Simulation summary

r²SCAN+rVV10 run on triclinic RbH3S2 (space group P-1) finished: energy separation between the two highest valence bands = 0.03 eV
r²SCAN run on Ta2Ir2AlSb (space group I-42d) finished: energy separation between the two highest valence bands = 0.00 eV
r²SCAN run on Cs3Sn2(SO4)2Cl3 (space group C2/m) finished: energy separation between the two highest valence bands = 0.79 eV
r²SCAN+rVV10 run on monoclinic C3H3NOS2 (space group P21/c) finished: energy separation between the two highest valence bands = 0.00 eV
r²SCAN run on rhombohedral K2RbSbF6 (space group R3) finished: energy separation between the two highest valence bands = 2.05 eV
r²SCAN run on triclinic Ta2InBiO8 (space group P-1) finished: energy separation between the two highest valence bands = 0.06 eV
r²SCAN+rVV10 run on C6H4F3N (space group P212121) finished: energy separation between the two highest valence bands = 0.00 eV
r²SCAN+rVV10 run on monoclinic CaSr2Ba3S6 (space group C2/m) finished: energy separation between the two highest valence bands = 0.00 eV